DFT results

PBEsol predicts that AlGe2Sb [I-42d, #122] (remark: without LO-TO splitting) has a highest phonon wavenumber at q = 0 (without LO–TO splitting) of 363 cm-1.

HSE06 gives CsRb2LiF4 [Imm2, #44] a softest optical mode frequency at q = 0 (negative if unstable) of 34.46 cm-1.